DFT results

Crystal & Symmetry & System & Theory & Remark & Result \\
\hline
B2 FeRh & Pm-3m & manganese at the iron position, Mn doping level: 25% & DFT-PBEsol & - & electronic DOS in a window of about ±0.4 eV centered on the Fermi energy 0.939 states/eV per atom; spin polarisation near the Fermi level -31.11 %; total magnetization of the cell 17.27 Bohr magnetons; largest local spin magnetic moment μ$_{spin}$ 3.517 Bohr magnetons \\
trigonal Zr$_2$Mo$_2$S$_7$Br & P3m1 & middle impurity pair & revPBE & doubtful & electronic DOS in a window of about ±0.4 eV centered on the Fermi energy 0.367 states/eV per atom \\
δ-Ni$_2$Si & - & - & DFT-r2SCAN & - & electronic DOS in a window of about ±0.4 eV centered on the Fermi energy 0.405 states/eV per atom \\
TiNbNi2Al4 & Pmm2 & - & DFT-PBE & - & electronic DOS in a window of about ±0.4 eV centered on the Fermi energy 0.777 states/eV per atom \\
MoSeTe & Pm & Sb substituting for Te (site 3 of 4), 12.5% Sb & rev-vdW-DF2 & - & electronic DOS in a window of about ±0.4 eV centered on the Fermi energy 0.409 states/eV per atom \\
CsCl-type CaTl & Pm-3m & neutral thallium monovacancy, 32-atom simulation cell & DFT-r2SCAN & - & electronic DOS in a window of about ±0.4 eV centered on the Fermi energy 0.484 states/eV per atom \\
rock-salt TiN & Fm-3m & F substituting for N, 1 in 16 & PBE+U & - & electronic DOS in a window of about ±0.4 eV centered on the Fermi energy 0.396 states/eV per atom \\
cubic LiPd$_2$Sn & Fm-3m & - & SCAN & - & electronic DOS in a window of about ±0.4 eV centered on the Fermi energy 0.389 states/eV per atom \\
In2Al2AsSb3 & R3m & - & DFT (LDA) & - & electronic DOS in a window of about ±0.4 eV centered on the Fermi energy 0.052 states/eV per atom \\
orthorhombic TaWMo$_2$Se$_8$ & Pmm2 & neutral molybdenum monovacancy (site 1 of 2), 24-atom simulation cell & optB88-vdW & - & electronic DOS in a window of about ±0.4 eV centered on the Fermi energy 0.295 states/eV per atom \\
pyrite-type NiS$_2$ & - & platinum at the nickel position, 1 out of 8 & DFT-PBE & - & electronic DOS in a window of about ±0.4 eV centered on the Fermi energy 0.707 states/eV per atom; total magnetization of the cell 0.000 Bohr magnetons; largest local spin magnetic moment μ$_{spin}$ 0.000 Bohr magnetons \\
PbSn2O3 & P21/m & Au substituting for Sn (site 2 of 2), 1 in 8 & DFT (LDA) & - & electronic DOS in a window of about ±0.4 eV centered on the Fermi energy 0.119 states/eV per atom \\
D019 WCo3 & P63/mmc & - & DFT-PBEsol & - & electronic DOS in a window of about ±0.4 eV centered on the Fermi energy 0.818 states/eV per atom; spin polarisation near the Fermi level -5.20 %; largest local spin magnetic moment μ$_{spin}$ 0.323 Bohr magnetons \\
tetragonal CuBiOTe & P4/nmm & neutral antisite tellurium on the bismuth sublattice, 32-atom simulation cell & DFT-PBE & - & electronic DOS in a window of about ±0.4 eV centered on the Fermi energy 0.192 states/eV per atom \\
hexagonal ZrWN$_2$ & P-6m2 & - & DFT-PBE & - & electronic DOS in a window of about ±0.4 eV centered on the Fermi energy 0.371 states/eV per atom \\
orthorhombic TiNbSi$_2$ & Immm & +0.5% biaxial strain in the (001) plane, indexed on the ordered cell & rSCAN & - & electronic DOS in a window of about ±0.4 eV centered on the Fermi energy 0.466 states/eV per atom \\